Simulation summary

formula	symmetry	case	method	remark	principal ¹³⁹La hyperfine value (smallest in size) [MHz]	principal ¹³⁹La hyperfine value (middle in size) [MHz]	principal ¹³⁹La hyperfine value (largest in size) [MHz]
hexagonal La2O3	P-3m1	Al on La's site next to F on O's site, charge 0, spin 1/2, on the O site with 6 La at a mean 2.73 Å, about C1 symmetry, nucleus: La with 6 O at 2.34 to 2.94 Å and 1 F at 2.72 Å, with the most spin	hybrid DFT (HSE06)	the cell is far too small for this state; the isotropic part lacks core polarization	42.5	43.1	71.4
HfZrO4	Pc	La on Hf's site next to Ta on Hf's site, polar orthorhombic phase, Hf and Zr in alternate (001) planes, charge +1, spin 1/2, about C1 symmetry, nucleus: La with 8 O at 2.29 to 2.96 Å, part of the defect, 2.32 Å from the atom with the most spin	hybrid DFT (HSE06)	a lower, rearranged state exists; the isotropic part lacks core polarization	63.8	64.6	207
monoclinic HfO₂	-	Hf-site Sn complexed with Hf-site La, charge 0, spin 1/2, about C1 symmetry, nucleus: La with 7 O at 2.23 to 2.48 Å, part of the defect, 4.45 Å from the atom with the most spin	hybrid DFT (HSE06)	the isotropic part lacks core polarization	62.7	63.1	135